First-principles data

Crystal & Case & Theory & Remark & La 3d binding energy shift relative to defect-free bulk in the initial-state approximation (single atom 2.6 Å from the defect centre) [eV] & La 3d binding energy shift relative to defect-free bulk in the initial-state approximation (single atom 2.8 Å from the defect centre) [eV] & La 3d binding energy shift relative to defect-free bulk in the initial-state approximation (single atom 3.0 Å from the defect centre) [eV] & La 3d binding energy shift relative to defect-free bulk in the initial-state approximation (single atom 4.4 Å from the defect centre) [eV] & La 3d binding energy shift relative to defect-free bulk in the initial-state approximation (single atom 4.7 Å from the defect centre) [eV] & La 3d binding energy shift relative to defect-free bulk in the initial-state approximation (single atom 4.8 Å from the defect centre) [eV] \\
\hline
A-type lanthanum(III) oxide & germanium-aluminum pair (Ge_La–Al_La), charge -3 & r²SCAN & such values missed their lab check, which had only other elements & 0.07 & 0.09 & -0.20 & -0.41 & -0.04 & -0.26 \\